First-principles data

Calculations on a (11-20)-oriented surface of Pb<sub>4</sub>MgS<sub>2</sub>Se<sub>3</sub> (R3m) (film thickness 8.3 Å) with r²SCAN+rVV10 (remark: doubtful: the cells may differ in a second way, such as a distortion that only some of them made, so their differences needn't come from the stated change) yield an E<sub>vac</sub> − E<sub>VBM</sub> of 4.99 eV.